Relaxed structures from a DFT study of a neutral S atom on Ge's site in clean Ge(111)-2×2 with adatoms

They can include metastable forms and reference structures, such as a clean host or a free molecule. Learned potentials proposed many of the starting structures, and made any amorphous part.

A slab (Ge122H12S), relaxed in r2SCAN+rVV10 with the first 36 atoms held:
135
Lattice="13.8573 0 0 6.9286 12.0007 0 0 0 30" pbc="T T F"
H 4.619 0 6
H 11.548 0 6
H 1.155 2 6
H 8.083 2 6
H 4.619 4 6
H 11.548 4 6
H 8.083 6 6
H 15.012 6 6
H 4.619 8.001 6
H 11.548 8.001 6
H 8.083 10.001 6
H 15.012 10.001 6
Ge 4.619 0 7.54
Ge 11.548 0 7.54
Ge 1.155 2 7.54
Ge 8.083 2 7.54
Ge 4.619 4 7.54
Ge 11.548 4 7.54
Ge 8.083 6 7.54
Ge 15.012 6 7.54
Ge 4.619 8.001 7.54
Ge 11.548 8.001 7.54
Ge 8.083 10.001 7.54
Ge 15.012 10.001 7.54
Ge 0 0 8.357
Ge 6.929 0 8.357
Ge 3.464 2 8.357
Ge 10.393 2 8.357
Ge 6.929 4 8.357
Ge 13.857 4 8.357
Ge 3.464 6 8.357
Ge 10.393 6 8.357
Ge 6.929 8.001 8.357
Ge 13.857 8.001 8.357
Ge 10.393 10.001 8.357
Ge 17.322 10.001 8.357
Ge 0.006 0.009 10.791
Ge 3.455 2.001 10.792
Ge 10.393 2.001 10.804
Ge 6.932 4.011 10.791
Ge 13.863 3.994 10.792
Ge 3.464 6.001 10.804
Ge 10.382 6.003 10.791
Ge 6.933 7.994 10.792
Ge 13.861 8.009 10.792
Ge 10.393 10.001 10.804
Ge 17.311 9.999 10.791
Ge 13.86 11.992 10.792
Ge 2.311 0.001 11.629
Ge 5.774 2 11.56
Ge 12.705 2 11.624
Ge 2.31 3.999 11.63
Ge 9.237 4.002 11.624
Ge 5.775 6.002 11.63
Ge 12.702 6 11.56
Ge 9.237 8 11.63
Ge 16.166 8 11.629
Ge 5.773 10.001 11.56
Ge 12.703 9.999 11.63
Ge 16.165 11.998 11.624
Ge 5.768 2 13.986
Ge 12.706 6.005 13.986
Ge 5.777 9.995 13.985
Ge 2.307 0.006 14.087
Ge 12.72 2 14.081
Ge 2.307 3.994 14.088
Ge 9.23 4.015 14.081
Ge 5.781 6.001 14.088
Ge 9.235 7.995 14.088
Ge 16.163 8.006 14.087
Ge 12.709 10 14.088
Ge 16.159 11.985 14.081
Ge 8.055 1.999 14.838
Ge 11.563 4.024 14.838
Ge 18.492 11.974 14.838
Ge 4.637 0.026 14.863
Ge 1.161 1.999 14.945
Ge 4.637 3.972 14.863
Ge 8.081 6.004 14.946
Ge 14.98 5.998 14.863
Ge 4.634 8.028 14.862
Ge 11.563 7.971 14.863
Ge 8.052 10.002 14.862
Ge 15.01 9.995 14.945
Ge 4.684 0.087 17.316
Ge 7.966 2 17.286
Ge 4.686 3.913 17.316
Ge 11.606 4.101 17.286
Ge 14.905 5.988 17.315
Ge 11.59 7.899 17.316
Ge 18.518 8.102 17.315
Ge 7.974 10.015 17.315
Ge 18.535 11.9 17.286
Ge 1.169 2 17.417
Ge 8.077 6.011 17.417
Ge 15.005 9.989 17.417
S 10.395 1.998 17.475
Ge 3.466 5.999 17.753
Ge 10.393 9.999 17.753
Ge 13.867 0.036 18.324
Ge 3.467 1.999 18.289
Ge 6.956 4.026 18.324
Ge 13.867 3.963 18.323
Ge 10.357 5.989 18.324
Ge 6.928 8.001 18.287
Ge 13.857 7.998 18.288
Ge 17.286 10.01 18.324
Ge 13.884 11.974 18.323
Ge 10.388 2.009 20.077
Ge 17.315 6.011 20.14
Ge 10.387 10.013 20.14
Ge 6.894 0.144 20.817
Ge 3.635 2.006 20.791
Ge 6.889 3.861 20.819
Ge 13.75 4.103 20.817
Ge 10.533 5.965 20.819
Ge 13.767 7.856 20.791
Ge 6.843 8.149 20.79
Ge 17.462 10.048 20.819
Ge 20.674 11.903 20.819
Ge 16.208 4.092 21.296
Ge 5.673 5.995 21.295
Ge 16.218 7.927 21.299
Ge 9.293 8.085 21.295
Ge 12.602 10.01 21.296
Ge 9.277 11.92 21.299
Ge 9.346 0.19 21.358
Ge 12.484 2.002 21.358
Ge 9.342 3.821 21.361
Ge 5.781 2 22.026
Ge 12.699 5.994 22.026
Ge 19.628 10.006 22.026
Ge 17.32 6.002 22.726
Ge 10.392 10.002 22.725
Ge 10.39 2.005 23.004

A slab (Ge122H12S), relaxed in r2SCAN+rVV10 with the first 36 atoms held:
135
Lattice="13.8573 0 0 6.9286 12.0007 0 0 0 30" pbc="T T F"
H 4.619 0 6
H 11.548 0 6
H 1.155 2 6
H 8.083 2 6
H 4.619 4 6
H 11.548 4 6
H 8.083 6 6
H 15.012 6 6
H 4.619 8.001 6
H 11.548 8.001 6
H 8.083 10.001 6
H 15.012 10.001 6
Ge 4.619 0 7.54
Ge 11.548 0 7.54
Ge 1.155 2 7.54
Ge 8.083 2 7.54
Ge 4.619 4 7.54
Ge 11.548 4 7.54
Ge 8.083 6 7.54
Ge 15.012 6 7.54
Ge 4.619 8.001 7.54
Ge 11.548 8.001 7.54
Ge 8.083 10.001 7.54
Ge 15.012 10.001 7.54
Ge 0 0 8.357
Ge 6.929 0 8.357
Ge 3.464 2 8.357
Ge 10.393 2 8.357
Ge 6.929 4 8.357
Ge 13.857 4 8.357
Ge 3.464 6 8.357
Ge 10.393 6 8.357
Ge 6.929 8.001 8.357
Ge 13.857 8.001 8.357
Ge 10.393 10.001 8.357
Ge 17.322 10.001 8.357
Ge 0.006 0.009 10.791
Ge 3.454 2.001 10.791
Ge 10.393 2 10.804
Ge 6.932 4.01 10.792
Ge 13.863 3.993 10.792
Ge 3.464 6.001 10.804
Ge 10.382 6.003 10.792
Ge 6.933 7.993 10.792
Ge 13.862 8.01 10.791
Ge 10.393 10.001 10.804
Ge 17.311 10 10.791
Ge 13.86 11.992 10.792
Ge 2.31 0.001 11.629
Ge 5.774 2 11.558
Ge 12.705 2 11.626
Ge 2.31 3.999 11.63
Ge 9.237 4.002 11.625
Ge 5.775 6.002 11.63
Ge 12.702 6 11.558
Ge 9.237 8 11.63
Ge 16.166 8 11.629
Ge 5.774 10.001 11.558
Ge 12.703 9.999 11.63
Ge 16.165 11.998 11.626
Ge 5.767 2 13.984
Ge 12.706 6.006 13.984
Ge 5.778 9.994 13.983
Ge 2.306 0.006 14.087
Ge 12.718 2 14.083
Ge 2.306 3.994 14.088
Ge 9.231 4.013 14.083
Ge 5.781 6 14.088
Ge 9.235 7.994 14.088
Ge 16.163 8.007 14.087
Ge 12.71 10 14.088
Ge 16.159 11.987 14.083
Ge 8.052 1.999 14.838
Ge 11.564 4.027 14.838
Ge 18.493 11.972 14.839
Ge 4.637 0.027 14.861
Ge 1.16 1.999 14.945
Ge 4.637 3.972 14.862
Ge 8.082 6.003 14.946
Ge 14.98 5.998 14.861
Ge 4.635 8.028 14.861
Ge 11.564 7.971 14.862
Ge 8.052 10.001 14.861
Ge 15.01 9.996 14.945
Ge 4.684 0.088 17.314
Ge 7.966 2 17.288
Ge 4.686 3.912 17.315
Ge 11.607 4.102 17.288
Ge 14.903 5.988 17.314
Ge 11.59 7.898 17.315
Ge 18.519 8.103 17.314
Ge 7.973 10.015 17.314
Ge 18.535 11.899 17.288
Ge 1.168 2 17.418
S 10.394 1.998 17.422
Ge 8.078 6.011 17.418
Ge 15.006 9.989 17.418
Ge 3.466 5.999 17.748
Ge 10.393 9.999 17.748
Ge 13.866 0.035 18.324
Ge 3.467 1.999 18.288
Ge 6.956 4.025 18.324
Ge 13.867 3.964 18.323
Ge 10.358 5.989 18.324
Ge 6.928 8.001 18.287
Ge 13.857 7.998 18.288
Ge 17.287 10.01 18.324
Ge 13.884 11.974 18.323
Ge 10.388 2.009 20.063
Ge 17.315 6.011 20.136
Ge 10.387 10.012 20.136
Ge 6.89 0.144 20.817
Ge 3.636 2.006 20.791
Ge 6.886 3.861 20.818
Ge 13.751 4.106 20.817
Ge 10.535 5.967 20.818
Ge 13.766 7.855 20.79
Ge 6.842 8.151 20.79
Ge 17.464 10.046 20.819
Ge 20.676 11.9 20.819
Ge 9.345 0.19 21.347
Ge 12.485 2.002 21.347
Ge 16.21 4.092 21.294
Ge 5.672 5.996 21.293
Ge 16.218 7.925 21.296
Ge 9.293 8.086 21.293
Ge 12.601 10.009 21.294
Ge 9.278 11.919 21.296
Ge 9.341 3.822 21.35
Ge 5.781 2 22.03
Ge 12.699 5.994 22.03
Ge 19.628 10.006 22.029
Ge 17.321 6.002 22.722
Ge 10.392 10.002 22.721
Ge 10.389 2.006 22.979

A slab (Ge122H12S), relaxed in r2SCAN+rVV10 with the first 36 atoms held:
135
Lattice="13.8573 0 0 6.9286 12.0007 0 0 0 30" pbc="T T F"
H 4.619 0 6
H 11.548 0 6
H 1.155 2 6
H 8.083 2 6
H 4.619 4 6
H 11.548 4 6
H 8.083 6 6
H 15.012 6 6
H 4.619 8.001 6
H 11.548 8.001 6
H 8.083 10.001 6
H 15.012 10.001 6
Ge 4.619 0 7.54
Ge 11.548 0 7.54
Ge 1.155 2 7.54
Ge 8.083 2 7.54
Ge 4.619 4 7.54
Ge 11.548 4 7.54
Ge 8.083 6 7.54
Ge 15.012 6 7.54
Ge 4.619 8.001 7.54
Ge 11.548 8.001 7.54
Ge 8.083 10.001 7.54
Ge 15.012 10.001 7.54
Ge 0 0 8.357
Ge 6.929 0 8.357
Ge 3.464 2 8.357
Ge 10.393 2 8.357
Ge 6.929 4 8.357
Ge 13.857 4 8.357
Ge 3.464 6 8.357
Ge 10.393 6 8.357
Ge 6.929 8.001 8.357
Ge 13.857 8.001 8.357
Ge 10.393 10.001 8.357
Ge 17.322 10.001 8.357
Ge 0.005 0.01 10.794
Ge 3.45 1.999 10.79
Ge 10.399 1.997 10.804
Ge 6.933 4.009 10.79
Ge 13.86 3.993 10.793
Ge 10.39 6.003 10.791
Ge 17.316 6.005 10.804
Ge 6.931 8.001 10.791
Ge 13.862 8.009 10.795
Ge 10.394 10.003 10.805
Ge 17.314 9.999 10.793
Ge 13.863 11.988 10.79
Ge 5.771 1.995 11.544
Ge 2.308 -0.001 11.635
Ge 12.709 2 11.639
Ge 9.243 4 11.613
Ge 16.164 4 11.625
Ge 5.773 6.004 11.613
Ge 12.708 6.001 11.572
Ge 9.238 7.999 11.619
Ge 16.165 8.006 11.639
Ge 12.704 9.998 11.636
Ge 19.63 10.006 11.573
Ge 16.169 11.997 11.625
Ge 5.766 1.986 13.963
Ge 12.715 6 14.002
Ge 19.627 10.011 14.002
Ge 2.304 0.004 14.097
Ge 12.718 2 14.102
Ge 9.253 4.004 14.064
Ge 16.149 3.995 14.084
Ge 5.772 6.016 14.065
Ge 9.242 8.005 14.074
Ge 16.161 8.013 14.102
Ge 12.711 9.998 14.098
Ge 16.173 11.982 14.084
Ge 8.05 1.999 14.8
Ge 4.637 3.97 14.802
Ge 4.635 0.025 14.869
Ge 11.572 4.029 14.871
Ge 8.083 5.996 14.879
Ge 14.992 6.003 14.89
Ge 11.563 7.965 14.868
Ge 18.493 8.036 14.871
Ge 8.048 9.994 14.869
Ge 18.491 11.983 14.891
Ge 1.165 1.999 14.967
Ge 15.009 10.008 14.967
Ge 8.017 1.984 17.24
Ge 4.64 3.932 17.243
Ge 4.66 0.072 17.326
Ge 11.623 4.086 17.321
Ge 8.096 6.019 17.341
Ge 14.977 5.999 17.346
Ge 11.569 7.902 17.323
Ge 18.516 8.109 17.321
Ge 7.991 9.968 17.324
Ge 18.494 11.967 17.347
Ge 1.191 2.015 17.446
Ge 15.01 10.041 17.446
Ge 10.391 9.99 17.747
Ge 10.397 2.066 17.858
Ge 3.525 6.036 17.857
S 6.929 3.996 17.985
Ge 0.009 0.001 18.292
Ge 6.904 0.037 18.343
Ge 3.509 1.996 18.346
Ge 13.883 4.001 18.312
Ge 10.378 5.956 18.319
Ge 6.901 7.964 18.321
Ge 13.857 8.009 18.289
Ge 17.313 10.021 18.313
Ge 10.373 9.994 20.14
Ge 10.326 1.998 20.241
Ge 3.484 5.946 20.24
Ge 13.765 4.101 20.805
Ge 10.521 5.976 20.823
Ge 13.783 7.837 20.783
Ge 6.838 8.096 20.824
Ge 17.456 9.973 20.805
Ge 20.672 11.857 20.786
Ge 6.865 0.129 20.857
Ge 3.607 2.011 20.86
Ge 6.837 3.853 21.254
Ge 9.285 8.084 21.319
Ge 12.588 9.979 21.294
Ge 9.27 11.897 21.305
Ge 9.306 0.072 21.404
Ge 12.57 1.977 21.378
Ge 16.195 4.094 21.404
Ge 16.21 7.877 21.38
Ge 9.268 3.906 21.489
Ge 5.668 5.98 21.491
Ge 12.694 5.98 22.02
Ge 19.618 9.981 22.023
Ge 5.714 1.893 22.161
Ge 10.389 9.99 22.739
Ge 10.436 1.961 22.91
Ge 17.26 6.02 22.913

A slab (Ge122H12S), relaxed in r2SCAN+rVV10 with the first 36 atoms held:
135
Lattice="13.8573 0 0 6.9286 12.0007 0 0 0 30" pbc="T T F"
H 4.619 0 6
H 11.548 0 6
H 1.155 2 6
H 8.083 2 6
H 4.619 4 6
H 11.548 4 6
H 8.083 6 6
H 15.012 6 6
H 4.619 8.001 6
H 11.548 8.001 6
H 8.083 10.001 6
H 15.012 10.001 6
Ge 4.619 0 7.54
Ge 11.548 0 7.54
Ge 1.155 2 7.54
Ge 8.083 2 7.54
Ge 4.619 4 7.54
Ge 11.548 4 7.54
Ge 8.083 6 7.54
Ge 15.012 6 7.54
Ge 4.619 8.001 7.54
Ge 11.548 8.001 7.54
Ge 8.083 10.001 7.54
Ge 15.012 10.001 7.54
Ge 0 0 8.357
Ge 6.929 0 8.357
Ge 3.464 2 8.357
Ge 10.393 2 8.357
Ge 6.929 4 8.357
Ge 13.857 4 8.357
Ge 3.464 6 8.357
Ge 10.393 6 8.357
Ge 6.929 8.001 8.357
Ge 13.857 8.001 8.357
Ge 10.393 10.001 8.357
Ge 17.322 10.001 8.357
Ge 0.006 0.005 10.791
Ge 3.451 1.998 10.791
Ge 10.401 1.985 10.814
Ge 6.905 4.006 10.794
Ge 13.869 3.989 10.79
Ge 10.4 6.024 10.793
Ge 17.315 6.001 10.804
Ge 6.932 7.994 10.79
Ge 13.866 8.012 10.791
Ge 10.395 10.007 10.804
Ge 17.314 9.998 10.791
Ge 13.861 11.985 10.79
Ge 9.232 4.013 11.548
Ge 2.308 0 11.632
Ge 5.769 1.985 11.563
Ge 12.713 2 11.633
Ge 2.313 3.996 11.637
Ge 5.769 6.005 11.626
Ge 12.718 5.997 11.563
Ge 9.236 8.008 11.626
Ge 16.168 8.001 11.632
Ge 5.774 9.999 11.564
Ge 12.704 9.996 11.637
Ge 16.161 11.991 11.633
Ge 5.751 1.987 13.986
S 9.235 4.011 14.033
Ge 12.724 6.014 13.985
Ge 5.783 9.983 13.987
Ge 12.713 1.99 14.088
Ge 2.3 3.983 14.095
Ge 5.775 5.975 14.079
Ge 9.259 7.988 14.08
Ge 16.179 7.997 14.088
Ge 12.721 10 14.095
Ge 9.234 11.988 14.089
Ge 16.169 11.986 14.089
Ge 4.628 0.011 14.878
Ge 7.991 1.929 14.898
Ge 4.629 3.956 14.876
Ge 11.654 4.045 14.896
Ge 14.997 5.997 14.877
Ge 4.649 8.018 14.867
Ge 11.58 7.97 14.876
Ge 8.051 9.983 14.868
Ge 18.5 11.959 14.863
Ge 1.156 1.988 14.959
Ge 8.061 6.041 14.966
Ge 15.021 9.992 14.959
Ge 4.668 0.062 17.327
Ge 8.004 1.994 17.336
Ge 4.664 3.91 17.328
Ge 11.59 4.066 17.335
Ge 14.932 5.988 17.325
Ge 11.602 7.916 17.328
Ge 4.669 8.056 17.316
Ge 8.009 9.984 17.317
Ge 18.532 11.903 17.315
Ge 1.16 1.986 17.431
Ge 8.102 5.966 17.441
Ge 15.02 9.988 17.431
Ge 10.405 1.976 17.738
Ge 3.47 5.985 17.763
Ge 10.402 9.987 17.765
Ge 3.464 1.983 18.291
Ge 6.929 3.987 18.3
Ge 13.871 3.98 18.285
Ge 10.403 5.993 18.3
Ge 6.94 7.98 18.261
Ge 13.872 7.992 18.291
Ge 17.325 9.983 18.278
Ge 6.941 11.988 18.279
Ge 13.865 11.977 18.287
Ge 10.391 2.002 20.13
Ge 3.472 5.98 20.156
Ge 10.405 9.984 20.158
Ge 6.85 0.124 20.795
Ge 3.631 1.986 20.792
Ge 6.844 3.847 20.801
Ge 13.787 4.13 20.794
Ge 10.566 5.998 20.802
Ge 13.784 7.849 20.792
Ge 6.863 8.113 20.765
Ge 17.499 9.987 20.777
Ge 6.851 11.839 20.778
Ge 9.3 0.077 21.295
Ge 12.603 1.984 21.294
Ge 9.297 3.898 21.31
Ge 2.37 4.076 21.33
Ge 5.67 5.99 21.331
Ge 16.234 7.894 21.314
Ge 9.297 8.085 21.334
Ge 12.605 9.985 21.333
Ge 9.296 11.888 21.316
Ge 5.778 1.981 22.04
Ge 12.716 5.987 22.04
Ge 5.792 9.968 22.012
Ge 10.405 1.977 22.725
Ge 3.475 5.998 22.775
Ge 10.388 9.989 22.78

A slab (Ge122H12S), relaxed in r2SCAN+rVV10 with the first 36 atoms held:
135
Lattice="13.8573 0 0 6.9286 12.0007 0 0 0 30" pbc="T T F"
H 4.619 0 6
H 11.548 0 6
H 1.155 2 6
H 8.083 2 6
H 4.619 4 6
H 11.548 4 6
H 8.083 6 6
H 15.012 6 6
H 4.619 8.001 6
H 11.548 8.001 6
H 8.083 10.001 6
H 15.012 10.001 6
Ge 4.619 0 7.54
Ge 11.548 0 7.54
Ge 1.155 2 7.54
Ge 8.083 2 7.54
Ge 4.619 4 7.54
Ge 11.548 4 7.54
Ge 8.083 6 7.54
Ge 15.012 6 7.54
Ge 4.619 8.001 7.54
Ge 11.548 8.001 7.54
Ge 8.083 10.001 7.54
Ge 15.012 10.001 7.54
Ge 0 0 8.357
Ge 6.929 0 8.357
Ge 3.464 2 8.357
Ge 10.393 2 8.357
Ge 6.929 4 8.357
Ge 13.857 4 8.357
Ge 3.464 6 8.357
Ge 10.393 6 8.357
Ge 6.929 8.001 8.357
Ge 13.857 8.001 8.357
Ge 10.393 10.001 8.357
Ge 17.322 10.001 8.357
Ge 0.006 0.007 10.791
Ge 3.445 2 10.789
Ge 10.405 1.982 10.818
Ge 6.887 4.009 10.788
Ge 13.871 3.991 10.79
Ge 10.399 6.019 10.804
Ge 17.313 6.003 10.803
Ge 6.934 7.996 10.79
Ge 13.866 8.01 10.791
Ge 10.399 10.006 10.803
Ge 17.318 9.994 10.79
Ge 13.863 11.985 10.789
Ge 9.205 4.001 11.547
Ge 2.31 -0.001 11.631
Ge 5.764 1.983 11.553
Ge 12.719 2.004 11.64
Ge 2.314 4 11.641
Ge 5.765 6.013 11.626
Ge 12.721 5.995 11.572
Ge 9.238 8.008 11.626
Ge 16.169 8.003 11.636
Ge 5.778 10.002 11.565
Ge 12.708 9.995 11.635
Ge 16.166 11.987 11.627
Ge 5.741 2.002 13.971
S 9.159 3.987 14.013
Ge 12.743 6.005 13.995
Ge 5.8 9.992 13.987
Ge 12.736 1.996 14.096
Ge 2.307 3.993 14.1
Ge 5.765 5.987 14.079
Ge 9.273 7.976 14.077
Ge 16.196 8.01 14.093
Ge 12.736 9.998 14.091
Ge 9.254 11.992 14.085
Ge 16.192 11.998 14.08
Ge 4.65 0.014 14.866
Ge 7.993 1.95 14.87
Ge 4.632 3.966 14.882
Ge 11.687 4.04 14.919
Ge 15.014 6.01 14.896
Ge 4.664 8.035 14.879
Ge 11.597 7.965 14.874
Ge 8.072 9.983 14.864
Ge 18.522 11.968 14.865
Ge 1.177 1.988 14.963
Ge 8.048 6.031 14.961
Ge 15.034 10.005 14.958
Ge 4.687 0.076 17.316
Ge 8.032 2.026 17.326
Ge 4.675 3.923 17.332
Ge 11.636 4.073 17.344
Ge 14.96 5.997 17.341
Ge 11.623 7.918 17.326
Ge 4.684 8.056 17.326
Ge 8.024 9.991 17.312
Ge 18.547 11.906 17.316
Ge 1.18 1.996 17.435
Ge 8.12 5.965 17.442
Ge 15.041 9.992 17.43
Ge 10.436 1.99 17.729
Ge 10.423 9.995 17.736
Ge 3.491 5.991 17.804
Ge 3.483 1.989 18.292
Ge 6.939 3.998 18.308
Ge 13.905 3.99 18.309
Ge 10.424 5.993 18.293
Ge 6.963 7.985 18.261
Ge 13.889 8 18.298
Ge 17.345 9.987 18.285
Ge 6.96 11.997 18.275
Ge 13.891 11.993 18.26
Ge 10.413 2.016 20.12
Ge 10.417 9.999 20.128
Ge 3.488 5.992 20.193
Ge 6.87 0.146 20.77
Ge 3.645 2.018 20.793
Ge 6.851 3.876 20.81
Ge 13.828 4.141 20.817
Ge 10.592 6.002 20.795
Ge 13.823 7.857 20.799
Ge 6.868 8.106 20.769
Ge 17.507 9.981 20.783
Ge 6.866 11.85 20.774
Ge 9.321 0.085 21.277
Ge 12.623 1.999 21.29
Ge 9.309 3.909 21.298
Ge 9.316 8.091 21.294
Ge 12.624 9.995 21.29
Ge 9.316 11.911 21.291
Ge 2.397 4.099 21.391
Ge 5.671 6.003 21.388
Ge 16.263 7.89 21.369
Ge 5.798 1.99 22.029
Ge 12.736 6.001 22.04
Ge 5.808 9.976 22.002
Ge 10.417 1.985 22.706
Ge 10.415 10.003 22.721
Ge 3.499 6.009 22.895

A slab (Ge122H12S), relaxed in r2SCAN+rVV10 with the first 36 atoms held:
135
Lattice="13.8573 0 0 6.9286 12.0007 0 0 0 30" pbc="T T F"
H 4.619 0 6
H 11.548 0 6
H 1.155 2 6
H 8.083 2 6
H 4.619 4 6
H 11.548 4 6
H 8.083 6 6
H 15.012 6 6
H 4.619 8.001 6
H 11.548 8.001 6
H 8.083 10.001 6
H 15.012 10.001 6
Ge 4.619 0 7.54
Ge 11.548 0 7.54
Ge 1.155 2 7.54
Ge 8.083 2 7.54
Ge 4.619 4 7.54
Ge 11.548 4 7.54
Ge 8.083 6 7.54
Ge 15.012 6 7.54
Ge 4.619 8.001 7.54
Ge 11.548 8.001 7.54
Ge 8.083 10.001 7.54
Ge 15.012 10.001 7.54
Ge 0 0 8.357
Ge 6.929 0 8.357
Ge 3.464 2 8.357
Ge 10.393 2 8.357
Ge 6.929 4 8.357
Ge 13.857 4 8.357
Ge 3.464 6 8.357
Ge 10.393 6 8.357
Ge 6.929 8.001 8.357
Ge 13.857 8.001 8.357
Ge 10.393 10.001 8.357
Ge 17.322 10.001 8.357
Ge 13.857 0.01 10.79
Ge 3.428 2.002 10.8
Ge 10.398 2.001 10.802
Ge 6.945 4.033 10.8
Ge 13.857 3.993 10.79
Ge 10.384 6.006 10.79
Ge 17.318 6.007 10.802
Ge 6.935 7.997 10.79
Ge 13.864 8.007 10.79
Ge 10.389 9.996 10.802
Ge 17.313 9.998 10.79
Ge 13.874 11.972 10.799
Ge 5.774 2.001 11.491
Ge 9.249 0 11.629
Ge 12.707 2.001 11.634
Ge 9.25 4.001 11.629
Ge 16.16 4.011 11.631
Ge 5.768 6.012 11.631
Ge 12.703 6.001 11.557
Ge 9.235 7.997 11.635
Ge 16.164 8.004 11.634
Ge 5.773 10.001 11.557
Ge 12.697 9.991 11.63
Ge 9.232 11.991 11.63
S 5.775 2 13.918
Ge 12.699 6.004 13.978
Ge 19.628 10.005 13.978
Ge 2.291 0.009 14.083
Ge 12.704 2.002 14.09
Ge 9.238 4.021 14.083
Ge 16.146 3.996 14.085
Ge 5.787 6.017 14.085
Ge 9.235 8 14.09
Ge 16.165 8.003 14.089
Ge 12.72 9.987 14.083
Ge 16.168 11.978 14.082
Ge 8.112 1.996 14.895
Ge 4.599 4.036 14.899
Ge 11.568 4.034 14.863
Ge 14.968 6.006 14.864
Ge 11.56 7.969 14.866
Ge 18.491 8.041 14.864
Ge 8.043 10 14.863
Ge 11.536 11.972 14.898
Ge 18.496 11.974 14.866
Ge 15.006 2.002 14.953
Ge 8.084 6.007 14.953
Ge 15.015 9.994 14.955
Ge 4.679 0.106 17.346
Ge 7.96 2 17.345
Ge 4.677 3.899 17.347
Ge 11.587 4.081 17.311
Ge 14.922 5.998 17.312
Ge 11.594 7.929 17.314
Ge 4.666 8.077 17.312
Ge 7.993 10.007 17.311
Ge 18.515 11.924 17.314
Ge 15.007 2.001 17.426
Ge 8.085 6.005 17.425
Ge 15.013 9.997 17.427
Ge 10.383 2.002 17.711
Ge 3.468 5.994 17.707
Ge 10.396 10.009 17.711
Ge 13.856 0.007 18.279
Ge 3.443 2.001 18.308
Ge 6.938 4.018 18.308
Ge 13.856 3.994 18.278
Ge 10.387 6.005 18.279
Ge 6.934 7.999 18.278
Ge 13.862 8.004 18.281
Ge 17.316 9.998 18.281
Ge 13.867 11.983 18.308
Ge 10.362 2.009 20.124
Ge 3.468 5.993 20.122
Ge 10.4 10.032 20.125
Ge 6.847 0.139 20.805
Ge 3.622 2.008 20.806
Ge 6.841 3.867 20.805
Ge 13.775 4.143 20.778
Ge 10.55 6.007 20.779
Ge 13.772 7.867 20.782
Ge 6.846 8.142 20.778
Ge 17.48 10.006 20.781
Ge 20.702 11.867 20.779
Ge 9.297 0.105 21.319
Ge 12.577 2.004 21.279
Ge 9.293 3.907 21.32
Ge 16.224 4.11 21.314
Ge 5.65 6.006 21.313
Ge 16.224 7.901 21.287
Ge 9.297 8.112 21.28
Ge 12.58 10.002 21.322
Ge 9.292 11.905 21.323
Ge 5.773 2.001 22.04
Ge 12.7 6.002 22.018
Ge 19.631 10.003 22.018
Ge 10.403 2.005 22.767
Ge 17.313 6.015 22.773
Ge 10.382 9.993 22.773
